Relaxed structures from a DFT study of the Al vacancy at the Al core of the 90° Shockley partial in AlAs (F-43m)

They can include metastable forms and reference structures, such as a clean host or a free molecule. Learned potentials proposed many of the starting structures, and made any amorphous part.

The defect in the dipole's cell (Al287As288, charge +3), relaxed in r2SCAN:
575
Lattice="19.6482 -19.728 0.0167 22.0094 19.728 -0.0284 0 0 16.0645" pbc="T T T"
Al 22.805 -16.019 0.015
As 15.696 -13.564 0.011
As 22.671 -13.564 0.009
Al 18.021 -12.735 0.011
Al 24.961 -12.718 0.025
As 10.992 -10.291 0.02
As 17.983 -10.27 0.012
As 24.918 -10.267 0.013
Al 20.305 -9.45 0.011
Al 13.32 -9.435 0.014
Al 27.219 -9.444 0.016
As 20.334 -6.986 0.012
As 27.232 -6.992 0.012
As 13.346 -6.947 0.014
Al 22.655 -6.161 0.01
Al 29.54 -6.197 0.028
Al 8.666 -6.117 0.004
Al 15.696 -6.145 0.014
As 15.786 -3.673 0.026
As 22.77 -3.697 0.005
As 29.604 -3.732 0.019
Al 18.155 -2.873 0.014
Al 25.094 -2.863 -0.003
As 3.603 -0.413 0.003
As 18.405 -0.417 0.035
Al 20.778 0.421 0.004
As 35.498 2.828 0.005
As 14.223 2.945 0.016
As 21.137 2.867 0.004
Al 16.564 3.702 0.005
Al 23.484 3.709 -0.003
As 30.648 6.101 0.036
As 16.701 6.154 0.011
As 23.617 6.169 0.001
As 9.883 6.278 -0.011
Al 32.991 6.947 0
Al 19.012 6.979 0.003
Al 25.954 6.984 0.004
Al 12.178 7.051 0.004
As 19.058 9.438 0.007
As 12.169 9.475 -0.001
As 26.009 9.455 -0.003
Al 14.474 10.25 0.036
Al 21.363 10.275 -0.005
Al 28.34 10.278 0.007
As 21.341 12.741 -0.012
As 28.346 12.763 -0.013
Al 16.738 13.498 -0.002
Al 23.651 13.565 -0.018
Al 8.433 0.566 0.067
Al 13.65 0.555 0.06
Al 30.629 3.619 0.096
Al 9.97 3.86 0.126
As 14.444 12.691 0.078
Al 31.926 -3.01 0.231
As 32.486 -0.603 0.742
As 34.793 -0.613 1.741
As 28.828 -0.469 1.94
Al 24.309 0.426 1.936
Al 39.383 0.434 1.948
As 22.084 19.312 1.944
As 17.023 -16.845 2.003
Al 19.337 -16.016 2.006
As 19.2 -13.56 2.011
As 26.122 -13.557 2.02
Al 14.485 -12.774 2.019
Al 21.508 -12.736 2.013
As 14.478 -10.288 2.02
As 21.463 -10.278 2.013
As 28.352 -10.259 2.024
Al 16.811 -9.451 2.021
Al 23.769 -9.451 2.017
Al 30.662 -9.49 2.022
Al 9.826 -9.441 2.027
As 30.649 -7.063 2.022
As 16.843 -6.975 2.027
As 23.789 -6.994 2.013
As 9.84 -6.946 2.018
Al 19.183 -6.162 2.019
Al 26.095 -6.176 2.014
Al 12.168 -6.074 2.01
As 5.084 -3.677 2.006
As 19.293 -3.696 2.024
As 26.184 -3.716 2.004
As 12.185 -3.571 2.001
Al 35.162 -3.042 2.015
Al 21.638 -2.868 2.008
Al 28.493 -2.927 2.017
Al 7.419 -2.846 2.006
Al 14.584 -2.84 2.017
As 7.23 -0.371 1.995
As 14.781 -0.371 2.034
As 21.936 -0.413 1.988
Al 4.779 0.441 1.992
Al 17.228 0.431 2.02
As 10.972 2.748 1.996
As 4.326 2.871 1.998
As 17.66 2.861 2.012
As 24.656 2.871 1.991
Al 34.209 3.572 2.016
Al 6.604 3.72 2.012
Al 19.997 3.694 2.005
Al 27.035 3.67 2
Al 13.096 3.827 2.01
As 27.125 6.139 2.006
As 34.156 6.067 1.999
As 20.142 6.152 2.01
As 13.289 6.253 2.014
Al 29.476 6.939 2.045
Al 8.75 7.035 2.012
Al 15.595 7.003 2.02
Al 22.462 6.991 2.006
As 15.619 9.444 2.035
As 29.51 9.427 2.016
As 22.518 9.455 2.004
Al 17.917 10.262 2.016
Al 24.839 10.28 2.002
As 17.886 12.717 2.014
As 24.829 12.751 1.991
Al 20.178 13.554 1.997
Al 27.153 13.575 1.993
As 20.075 16.015 1.979
Al 22.366 16.852 1.969
Al 32.943 -6.289 2.128
As 31.765 2.776 2.152
As 32.898 -3.855 2.27
Al 31.068 0.411 2.472
As 3.571 -0.422 3.95
As 38.162 -0.419 3.896
Al 27.667 0.413 3.895
Al 35.768 0.416 3.874
Al 10.002 3.811 3.913
As 20.501 -16.854 4.009
Al 22.797 -16.022 4.01
As 15.694 -13.572 4.019
As 22.661 -13.57 4.018
Al 18.019 -12.742 4.016
Al 24.954 -12.74 4.017
As 10.991 -10.303 4.03
As 17.985 -10.278 4.02
As 24.9 -10.292 4.022
Al 20.307 -9.456 4.02
Al 27.193 -9.471 4.024
Al 13.315 -9.43 4.023
As 20.337 -6.994 4.02
As 27.186 -7.037 4.024
As 13.333 -6.935 4.019
Al 29.502 -6.322 4.029
Al 22.655 -6.166 4.019
Al 8.661 -6.114 4.027
Al 15.681 -6.124 4.03
As 29.488 -3.907 4.01
As 36.306 -3.761 4.043
As 22.765 -3.705 4.012
As 8.648 -3.616 4.023
As 15.75 -3.642 4.04
Al 3.841 -2.883 4.002
Al 18.133 -2.861 4.024
Al 25.085 -2.878 4.007
Al 11.006 -2.745 4.046
As 18.375 -0.403 4.025
As 25.352 -0.421 3.975
As 11.034 -0.248 4.004
Al 1.213 0.427 3.964
Al 20.78 0.421 3.999
Al 8.38 0.532 3.982
Al 13.617 0.556 3.995
As 28.192 2.833 4.03
As 7.749 2.915 4.024
As 14.232 2.942 3.995
As 21.143 2.865 4.002
As 35.477 2.856 4.001
Al 16.566 3.708 4.02
Al 23.49 3.698 3.998
Al 37.824 3.695 3.976
As 9.891 6.245 4.026
As 16.701 6.161 4.029
As 23.619 6.161 4.007
Al 32.991 6.934 4.014
Al 19.012 6.979 4.019
Al 25.955 6.978 4.01
Al 12.172 7.065 4.017
As 19.057 9.435 4.019
As 26.007 9.45 4.008
As 12.161 9.491 4.027
Al 21.361 10.271 4.013
Al 28.338 10.273 4.018
As 21.335 12.734 4.004
As 28.341 12.758 4.002
Al 16.739 13.512 4.03
Al 23.643 13.556 3.996
As 23.543 16.02 3.979
Al 18.908 16.855 3.976
Al 30.614 3.613 4.147
As 30.642 6.093 4.078
Al 14.48 10.233 4.051
As 14.462 12.665 4.093
Al 31.7 -3.033 4.272
As 31.172 -0.617 4.805
As 28.852 -0.614 5.776
As 34.829 -0.476 5.917
As 7.051 -0.399 5.888
Al 4.678 0.43 5.944
Al 39.344 0.422 5.914
As 22.062 19.314 5.926
As 16.995 -16.854 6.013
Al 19.314 -16.025 6.012
As 19.187 -13.568 6.025
As 26.102 -13.547 6.027
Al 14.523 -12.738 6.031
Al 21.496 -12.743 6.023
As 14.496 -10.265 6.026
As 21.453 -10.285 6.03
As 28.346 -10.244 6.035
Al 9.825 -9.458 6.04
Al 23.758 -9.459 6.026
Al 16.827 -9.444 6.027
As 9.834 -6.967 6.033
As 16.857 -6.974 6.021
As 23.774 -7.005 6.03
Al 19.194 -6.16 6.025
Al 26.081 -6.203 6.033
Al 12.168 -6.104 6.036
As 26.145 -3.753 6.026
As 5.032 -3.708 6.018
As 19.303 -3.696 6.016
As 12.191 -3.6 6.047
Al 28.458 -3.034 6.007
Al 7.346 -2.867 6.003
Al 21.645 -2.867 6.018
Al 35.143 -2.938 6.033
As 21.924 -0.412 6.003
Al 17.215 0.446 6.029
Al 24.275 0.436 5.994
As 4.292 2.87 5.999
As 17.693 2.872 6.016
As 24.634 2.878 6.013
Al 6.562 3.733 6.001
Al 20.023 3.696 6.012
Al 27.001 3.689 6.014
Al 34.29 3.684 6.046
Al 13.29 3.835 6.048
As 34.206 6.146 6.021
As 20.154 6.156 6.023
As 27.112 6.15 6.024
As 13.298 6.259 6.028
Al 8.726 7.05 6.006
Al 15.61 7.014 6.044
Al 22.471 6.985 6.017
As 22.516 9.448 6.019
As 29.502 9.431 6.032
Al 17.924 10.257 6.029
Al 24.835 10.265 6.016
As 17.894 12.705 6.027
As 24.811 12.733 6.007
Al 27.131 13.548 6.006
Al 20.179 13.559 6.009
As 20.067 16.023 5.988
Al 22.358 16.854 5.981
Al 30.656 -9.47 6.052
As 30.648 -7.038 6.058
Al 32.953 -6.28 6.112
Al 14.581 -2.795 6.055
As 14.736 -0.311 6.064
As 11.01 2.996 6.05
Al 29.462 6.953 6.062
As 15.621 9.452 6.06
As 32.919 -3.842 6.196
As 31.949 2.831 6.17
Al 11.11 0.585 6.252
Al 32.604 0.454 6.481
As 25.497 -0.412 7.946
Al 27.898 0.419 7.91
Al 35.995 0.395 7.879
As 20.479 -16.858 8.019
Al 22.769 -16.02 8.013
As 15.698 -13.568 8.04
As 22.656 -13.564 8.031
Al 18.022 -12.739 8.038
Al 24.942 -12.71 8.02
As 17.985 -10.273 8.037
As 24.911 -10.26 8.035
Al 13.323 -9.451 8.038
Al 20.306 -9.451 8.038
Al 27.211 -9.434 8.04
As 13.356 -6.967 8.024
As 20.335 -6.986 8.037
As 27.229 -6.984 8.044
Al 8.608 -6.199 8.039
Al 22.655 -6.159 8.036
Al 15.701 -6.149 8.027
As 36.301 -3.782 8.023
As 8.523 -3.735 8.027
As 15.803 -3.676 8.009
As 22.77 -3.693 8.029
Al 3.83 -2.887 8.022
Al 10.854 -2.91 8.021
Al 18.169 -2.867 8.025
Al 25.093 -2.86 8.025
As 3.544 -0.423 7.965
As 18.428 -0.411 7.997
As 38.316 -0.427 7.964
Al 1.173 0.419 7.978
Al 20.792 0.424 8.001
Al 7.898 0.462 7.993
As 35.499 2.826 8.037
As 7.664 2.906 8.022
As 21.147 2.869 8.025
As 28.22 2.854 8.001
As 14.415 3.048 8.048
Al 23.489 3.705 8.023
Al 37.829 3.699 8.011
Al 16.7 3.785 8.045
Al 9.893 3.861 8.02
As 16.755 6.22 8.049
As 23.615 6.162 8.03
As 9.861 6.278 8.018
Al 32.99 6.94 8.033
Al 12.17 7.048 8.034
Al 19.055 7.016 8.037
Al 25.949 6.969 8.034
As 25.991 9.433 8.029
As 12.163 9.473 8.036
As 19.073 9.465 8.041
Al 28.32 10.24 8.04
Al 21.375 10.286 8.028
As 21.336 12.746 8.021
As 28.296 12.709 8.021
Al 16.739 13.5 8.03
Al 23.643 13.56 8.014
As 23.533 16.024 7.998
Al 18.913 16.836 8.003
As 10.992 -10.3 8.052
Al 29.54 -6.196 8.06
As 29.606 -3.731 8.053
As 10.112 -0.533 8.105
Al 30.626 3.616 8.128
As 30.646 6.097 8.068
Al 14.472 10.252 8.068
As 14.443 12.693 8.111
Al 13.896 0.673 8.226
Al 31.929 -3.009 8.264
As 32.49 -0.602 8.776
Al 11.61 0.721 9.498
As 34.8 -0.612 9.774
As 17.02 -16.846 10.039
Al 19.332 -16.017 10.039
As 19.197 -13.56 10.045
As 26.078 -13.517 10.035
Al 14.489 -12.781 10.05
Al 21.504 -12.736 10.043
As 14.482 -10.297 10.047
As 21.46 -10.277 10.045
Al 16.816 -9.456 10.046
Al 23.765 -9.449 10.045
As 9.845 -6.955 10.044
As 16.849 -6.98 10.044
As 23.785 -6.99 10.045
Al 19.188 -6.161 10.045
Al 26.092 -6.172 10.046
Al 12.191 -6.115 10.018
As 5.023 -3.718 10.045
As 19.302 -3.693 10.04
As 26.18 -3.711 10.036
As 12.255 -3.615 9.964
Al 35.164 -3.042 10.049
Al 21.645 -2.863 10.034
Al 28.49 -2.925 10.049
Al 14.679 -2.847 10.022
As 6.911 -0.451 10.025
As 28.822 -0.467 9.971
As 21.939 -0.407 10.006
Al 4.559 0.423 10.023
Al 24.31 0.427 9.963
Al 39.393 0.433 9.988
As 4.244 2.87 10.019
As 24.656 2.873 10.025
As 11.009 3.031 9.99
Al 34.21 3.57 10.049
Al 20.049 3.705 10.048
Al 27.034 3.669 10.033
Al 6.488 3.776 9.975
Al 13.277 3.879 10.022
As 27.125 6.137 10.04
As 34.157 6.064 10.033
As 20.165 6.162 10.046
Al 22.477 6.993 10.042
Al 8.713 7.053 10.021
As 22.518 9.454 10.039
Al 24.835 10.269 10.037
As 17.888 12.726 10.049
As 24.808 12.734 10.027
Al 27.127 13.543 10.029
Al 20.18 13.559 10.033
As 20.072 16.02 10.016
Al 22.362 16.855 10.009
As 22.1 19.318 9.992
As 28.341 -10.246 10.05
Al 9.828 -9.451 10.063
Al 30.655 -9.487 10.055
As 30.647 -7.061 10.055
Al 7.347 -2.914 10.055
As 15.11 -0.416 10.07
Al 17.43 0.422 10.063
As 17.738 2.87 10.054
As 13.31 6.294 10.053
Al 29.477 6.934 10.08
Al 15.625 7.03 10.056
As 29.51 9.421 10.05
As 15.626 9.465 10.071
Al 17.926 10.275 10.051
Al 32.942 -6.288 10.162
As 31.764 2.776 10.185
As 32.899 -3.854 10.304
Al 31.064 0.411 10.502
As 11.53 -0.355 11.772
As 38.169 -0.417 11.937
Al 27.662 0.414 11.929
Al 35.773 0.417 11.91
As 13.348 -6.952 12.04
As 29.485 -3.905 12.041
As 22.759 -3.701 12.048
As 8.71 -3.568 12.032
Al 25.081 -2.876 12.043
Al 11.143 -2.819 12.004
As 25.344 -0.418 12.012
Al 1.199 0.427 12.045
Al 13.965 0.439 12.045
Al 7.663 0.643 12.008
As 14.289 2.893 12.02
As 35.48 2.856 12.036
As 7.628 3.026 12.009
Al 16.606 3.706 12.047
Al 23.505 3.704 12.042
Al 37.827 3.697 12.014
Al 9.916 3.842 11.992
As 23.63 6.167 12.047
As 9.861 6.265 12.024
Al 32.991 6.932 12.049
Al 25.964 6.985 12.047
As 26.016 9.458 12.043
Al 21.364 10.272 12.048
As 21.335 12.735 12.041
As 28.359 12.775 12.032
Al 23.642 13.556 12.035
As 23.537 16.021 12.021
Al 18.908 16.856 12.014
As 20.488 -16.853 12.055
Al 22.777 -16.015 12.059
As 15.696 -13.57 12.056
As 22.651 -13.565 12.058
Al 18.022 -12.74 12.053
Al 24.938 -12.727 12.059
As 10.995 -10.304 12.066
As 17.985 -10.275 12.055
As 24.894 -10.283 12.058
Al 20.307 -9.454 12.055
Al 27.19 -9.469 12.06
Al 13.322 -9.442 12.052
As 20.333 -6.989 12.054
As 27.183 -7.035 12.057
Al 29.499 -6.319 12.062
Al 22.653 -6.164 12.054
Al 8.684 -6.091 12.05
Al 15.7 -6.146 12.057
As 36.306 -3.76 12.079
As 15.796 -3.671 12.059
Al 3.834 -2.887 12.054
Al 18.172 -2.865 12.056
As 3.56 -0.419 12.082
As 18.481 -0.414 12.1
Al 20.845 0.421 12.055
As 28.19 2.834 12.065
As 21.165 2.87 12.057
As 30.642 6.094 12.113
As 16.715 6.16 12.06
Al 19.024 6.982 12.051
Al 12.163 7.062 12.053
As 19.06 9.438 12.053
As 12.154 9.488 12.06
Al 14.475 10.232 12.087
Al 28.349 10.284 12.051
As 14.46 12.664 12.128
Al 16.738 13.511 12.066
Al 30.613 3.613 12.181
Al 31.698 -3.032 12.304
As 31.167 -0.617 12.836
As 28.849 -0.615 13.809
Al 11.017 0.686 13.842
As 34.824 -0.476 13.947
As 5.086 -3.677 14.047
Al 28.455 -3.034 14.04
Al 7.423 -2.855 14.037
Al 24.285 0.437 14.045
Al 39.342 0.425 13.963
As 4.3 2.878 14.047
As 10.937 3.065 14.044
Al 13.258 3.806 14.025
As 24.833 12.75 14.04
Al 20.177 13.557 14.046
Al 27.157 13.573 14.039
As 20.069 16.021 14.026
Al 22.36 16.855 14.025
As 22.061 19.315 13.998
As 16.999 -16.851 14.054
Al 19.32 -16.021 14.062
As 19.188 -13.563 14.066
As 26.1 -13.52 14.072
Al 14.523 -12.733 14.067
Al 21.499 -12.741 14.07
As 14.494 -10.259 14.066
As 21.453 -10.283 14.067
As 28.349 -10.247 14.066
Al 23.759 -9.461 14.07
Al 30.656 -9.467 14.087
Al 9.829 -9.444 14.072
Al 16.827 -9.442 14.066
As 16.855 -6.973 14.068
As 23.772 -7.006 14.066
As 30.646 -7.036 14.09
As 9.85 -6.946 14.06
Al 32.952 -6.279 14.146
Al 19.193 -6.161 14.066
Al 26.08 -6.206 14.069
Al 12.194 -6.118 14.058
As 26.142 -3.755 14.06
As 19.303 -3.697 14.069
As 12.258 -3.627 14.052
Al 21.647 -2.868 14.062
Al 35.14 -2.938 14.067
Al 14.644 -2.841 14.076
As 7.204 -0.367 14.137
As 21.94 -0.414 14.075
Al 4.723 0.446 14.077
Al 17.297 0.428 14.094
As 17.681 2.865 14.068
As 24.641 2.881 14.058
Al 20.016 3.697 14.059
Al 27.006 3.694 14.052
Al 34.29 3.685 14.079
Al 6.552 3.773 14.087
As 34.207 6.148 14.055
As 13.288 6.236 14.05
As 20.152 6.156 14.06
As 27.117 6.157 14.061
Al 8.734 7.046 14.051
Al 15.6 7 14.068
Al 22.472 6.99 14.054
Al 29.465 6.962 14.097
As 15.617 9.44 14.091
As 29.508 9.443 14.066
As 22.523 9.455 14.054
Al 17.919 10.25 14.062
Al 24.844 10.278 14.051
As 17.893 12.699 14.061
As 32.917 -3.842 14.228
As 14.874 -0.373 14.156
As 31.95 2.832 14.202
Al 32.601 0.455 14.511
Al 27.904 0.419 15.947
Al 35.985 0.396 15.911
Al 11.007 -2.769 16.011
As 25.507 -0.415 15.989
As 38.3 -0.43 15.997
As 10.986 -0.266 16.026
Al 1.207 0.428 16.035
As 28.224 2.855 16.036
Al 37.826 3.703 16.046
As 23.561 16.032 16.029
Al 18.91 16.834 16.037
As 20.508 -16.851 16.063
As 36.298 -3.784 16.055
As 8.651 -3.62 16.053
Al 3.869 -2.877 16.06
As 7.736 2.928 16.053
